Calculated properties

## initially bare amorphous InGaZnO4, after adsorbing 0.9 HF per nm², 1.16 nm² cell
r²SCAN+rVV10 results
remark: one patch of a glass that a learned potential made
ΔE_vac vs. the unmodified surface (referenced to the potential deep in the slab): -0.58 eV

## dissociation of adsorbed CH3OH into adsorbed CH3O and H on the Al/Ir-terminated IrAl(110) surface
r²SCAN+rVV10//rev-vdW-DF2 results
remark: the same calculation in rev-vdW-DF2 missed its lab check
activation energy from the adsorbed reactant: 0.52 eV
saddle-point energy with respect to the gaseous reactant: -0.34 eV

## Mn substituting for one Mo atom at a depth of 4.4 Å in Mo(110)
rev-vdW-DF2 results
vertical position of Mn above the clean surface's outermost atoms: -4.40 Å
deviation of the manganese atom from the regular lattice position: 0.03 Å
Mn–Mo NN distance: 2.70 Å
net Bader charge of Mn: 0.06 e
change in the slab's magnetic moment: 2.3 μB
maximum relaxation distance of any host atom: 0.05 Å

## w-aluminum nitride, Bi on the Al site, charge +2
HSE results
remark: from a small supercell, whose images affect the defect strongly
on-site force constant of Bi along the softest direction: 28.8 eV/Å²
intermediate principal value of the onsite force-constant tensor Φii of the bismuth atom: 32.5 eV/Å²
on-site spring constant k_max of bismuth in the direction of greatest stiffness: 32.5 eV/Å²